Computed values

| formula | symmetry | system | method | frequency of the lowest Γ-point optical mode (negative values denote imaginary frequencies) [1/cm] |
|---|---|---|---|---|
| ZrIrCuIn | F-43m | - | MACE-MPA-0 (machine-learned potential) | 78.61 |
| AlGaTe3 | Cc | (100) plane strained biaxially by -2% | GGA-PBEsol | 30.77 |